Compound  Symmetry  Case  Theory  E_vac − E_VBM [eV]
AsPO₄  Pnma  (100) slab, O (out of PO) termination above P (out of PO) and 2 O, from the bulk band edges  r2SCAN+rVV10  9.7